Computed values

crystal & space group & system & theory & result \\
\hline
Cu2Co2PtNi & P4/mmm & +1% biaxial strain in the (001) plane, other dimensions held & LDA & density of states within about 0.2 eV of the Fermi level 1.243 states/eV per atom; spin polarisation near the Fermi level -67.95 %; largest spin moment on one atom 1.687 μB \\
TlAlPAs & Cc & - & PET-OMat-S (machine-learned potential) & volume 25.6 Å³ per atom \\